Simulation summary

Within ωB97X-D3(BJ), the product complex of the gas-phase protolysis Ru(Me-amd)2(CO)2 + (CH3)2NNH2 → Ru(CH3N(CH3)NH)(Me-amd)(CO)2 + HMe-amd (singlet; HMe-amd: N,N'-dimethylacetamidine, Me-amd: N,N'-dimethylacetamidinate) is found to have an entropy at 298 K and 1 bar relative to the separated reactants of -211.3 J/(mol K) and a total Hirshfeld charge on the first reactant's atoms of 0.12 e. An O atom (bonded to 1 In, 1 Ga and 1 Zn; 2.60 Å from the defect) at interstitial H (charge -1; as H on metal; nearest metals In at 1.8 Å, Zn at 2.0 Å, In at 2.6 Å, Ga at 3.0 Å and Ga at 3.2 Å) in amorphous In-Ga-Zn-O (In:Ga:Zn = 4:1:1) was studied in DFT-r2SCAN (remark: such values missed their lab check; a learned potential made the glass; usually not the lowest form at this charge), where its quadrupole coupling C_Q of ¹⁷O equals 5.91 MHz and its field-gradient asymmetry η equals 0.37. Within HISS, an O vacancy with added 2 F near the interface of orthorhombic HfO2(100) on amorphous SiO2 (0.7 Å into the orthorhombic HfO2 from interface 1) (remark: one site in one model; includes a wider rearrangement of the stack; the same calculation in HSE06 missed its lab check) is found to have a transition level above valence band of orthorhombic HfO2 (+1/0) of 2.47 eV and a transition level above valence band of orthorhombic HfO2 (0/-2) of 6.74 eV. Within r²SCAN ΔSCF on r²SCAN+rVV10 geometries, an N atom (in NH2; bonded to 2 H, and to 2 Pt of the surface) of the adsorbed product of the step NH3 → NH2* + H* (NH3 dissociates at a bond to H) on bare Pt(111) (coverage 0.94 per nm²) (remark: the program warned about the relaxation's electronic state; the product may have lower forms) is found to have a core-level N 1s binding energy (from the Fermi level, calibrated to one measured line) of 398.32 eV. Within r²SCAN+rVV10, SiMe3Cl adsorbed on bare rutile GeO2(110) (coverage 0.93 per nm², intact) (remark: at best metastable, as a reacted form is lower in r2SCAN+rVV10) is found to have a deformation energy of the surface of 0.17 eV, a deformation energy of the adsorbate of 0.08 eV, an interaction energy of the deformed adsorbate and surface of -1.25 eV and a nonlocal dispersion term of the adsorption energy of -0.46 eV. A nearest-neighbor O_C–O_C pair in cubic diamond (C) (charge +1, Cs symmetry, atom: the defect's O with the shorter distance to its nearest C, with 2 C as neighbours) was studied in DFT-r2SCAN, where its single-atom (Einstein) wavenumber (stiffest axis, with all other atoms held) equals 847 cm-1, its single-atom (Einstein) wavenumber (middle axis, with all other atoms held) equals 770 cm-1, its single-atom (Einstein) wavenumber (softest axis, with all other atoms held) equals 532 cm-1 and its single-atom (Einstein) wavenumber (stiffest axis, with all other atoms held, 96-site cell, one k-point) equals 848 cm-1. Within HSE06 ΔSCF on r²SCAN geometries, a nearest-neighbor Y_Al–Si_Al pair in α-Al₂O₃ (charge -1, atom: Si with 3 O at 1.76 Å, part of the defect) (remark: such values missed their lab check; the frozen core may make Si's shifts 10 to 20% too large) is found to have a core-level Si 2p binding-energy shift (relative to Si on Al's site at charge +1) of -3.80 eV. Within RPBE//rev-vdW-DF2, RuCl₂(CO)₃(ads) on C₂H₅-precovered Ru(0001) with a C₂H₅ areal density of 3.9 × 10^14 cm⁻² (1.02 nm² cell) (remark: the same calculation in rev-vdW-DF2 missed its lab check on clean surfaces) is found to have an adsorption energy (negative if bound) of -1.35 eV. Within PBE0-D3(BJ)//ωB97X-D3(BJ), the GeCl₄···HN(CH₃)₂ precursor complex on the gas-phase protolysis pathway to GeCl₃N(CH₃)₂ + HCl (singlet) (remark: not checked against measurements) is found to have an enthalpy at 298 K relative to the separated reactants of -36.4 kJ/mol. Within DD-PBE0 on HSE06 geometries, a nearest-neighbor Ga_Hf–F_O pair in ordered Hf₀.₅Zr₀.₅O₂ (Pc) (polar orthorhombic phase, Hf and Zr in alternate (001) planes, charge +1, spin 1/2, on the O site with 2 Hf and 1 Zr at a mean 2.11 Å, about C1 symmetry, nucleus: Ga with 5 O at 1.89 to 2.05 Å, part of the defect, 2.02 Å from the atom with the most spin) (remark: a lower, rearranged state exists; the isotropic part lacks core polarization) is found to have an isotropic ⁶⁹Ga hyperfine coupling a of -73.7 MHz and an axial ⁶⁹Ga hyperfine coupling b (A∥ = a + 2b) of -0.99 MHz. Within DFT-r2SCAN, an In atom (bonded to 5 O; 2.85 Å from the defect) at interstitial H (charge +1; as a hydroxyl; nearest metals Zn at 2.5 Å, In at 2.6 Å, In at 2.6 Å, Zn at 2.7 Å and In at 2.8 Å) in amorphous ternary oxide containing indium and zinc in a mole ratio of 2 to 1 (remark: not checked against measurements; a learned potential made the glass; without the cell's charged background, about 0.2 eV higher per unit of positive charge; with the core hole its sign may differ) is found to have an initial-state In 1s binding-energy shift (relative to its element's mean in the defect-free film) of 0.14 eV and an initial-state In 1s binding-energy shift (relative to the same atom without the defect) of 0.12 eV. a vacant N site near the interface of Si₃N₄ on both polar faces of Al₀.₂₅Ga₀.₇₅N (5.5 Å into the amorphous Si3N4 from interface 1, the metal face, (0001), of Al0.25Ga0.75N against Si3N4, at a site bonded to 3 Si) was studied in DFT-HSE06 (remark: one site in one model; the defect moves or rebonds away from this site; this method missed its lab check), where its transition level above valence band of Al0.25Ga0.75N (+1/-1) equals 2.56 eV, its transition level below conduction band of Al0.25Ga0.75N (+1/-1) equals 1.16 eV, its transition level above valence band of amorphous Si3N4 (+1/-1) equals 2.04 eV and its transition level below conduction band of amorphous Si3N4 (+1/-1) equals 2.41 eV.